First-principles data

compound & symmetry & theory & remark & energy of formation [eV per atom] & experiment \\
\hline
CoCu3 & P-6m2 & MACE-MPA-0 (machine-learned potential) & - & 0.08 & - \\
Co$_{2}$AgAl & P3m1, No. 156 & DFT (r2SCAN) & - & 0.10 & - \\
AgZnGaS$_{3}$ & Cm, No. 8 & hybrid DFT (HSE06) & - & -0.73 & - \\
MnCo$_{4}$Ni$_{4}$ & I4/mmm, No. 139 & DFT (PBEsol) & - & 0.02 & - \\
IrCoPtAl & P4mm, No. 99 & PET-OMat-S (machine-learned potential) & - & -0.46 & - \\
Hf$_{2}$Zr$_{4}$CO$_{2}$ & C2/m, No. 12 & SevenNet-0 (machine-learned potential) & - & -1.35 & - \\
Ti$_{2}$CrAg & P4/mmm, No. 123 & DFT (PBEsol) & - & -0.04 & - \\
CsBF4 & Pnma & DFT (LDA) & doubtful: it includes the strain energy of another functional's geometry & -3.22 & formation enthalpy = -1887.8 kJ/mol (298 K) \\